Q: What does HSE06 give for Ca₂ScTcO₆ in P2₁/c?
A: The calculated band gap is 1.30 eV.

Task: estimate the HSE06 result for Cs₂TlTiCl₆ in P-1.
Answer: calculated band gap 2.67 eV

Task: estimate the HSE06 result for Cr₃CoP₄ in Pm.
Answer: calculated band gap 0.00 eV

Q: What does HSE06 give for Na₂Mn₂SiSe₆ in C2/m?
A: The calculated band gap is 0.00 eV.

Q: What does HSE06 give for Tb₂B₂C₃ in Cmmm (remark: 4f levels left out)?
A: The calculated band gap is 0.00 eV.

Task: estimate the HSE06 result for C₉H₄CoN₂O₄ in P2₁/c.
Answer: calculated band gap 4.06 eV

Q: What does r2SCAN+U+rVV10 give for CrBr₂·2H₂O in C2/m?
A: The calculated band gap is 1.34 eV.

Task: estimate the HSE06 result for AgScS₂ in R-3m.
Answer: calculated band gap 2.46 eV

Task: estimate the r2SCAN result for SrAgAs in P2₁/m.
Answer: calculated band gap 0.00 eV

Task: estimate the HSE06 result for Rb₃Dy₂ErO₆ in C2/m (remark: 4f levels left out).
Answer: calculated band gap 5.09 eV

Q: What does r2SCAN+rVV10 give for C₁₂H₃₆I₄O₆S₆Zn in R-3?
A: The calculated band gap is 2.10 eV.

Task: estimate the HSE06 result for Ag₃Au₇Zn₂ in P2/m.
Answer: calculated band gap 0.00 eV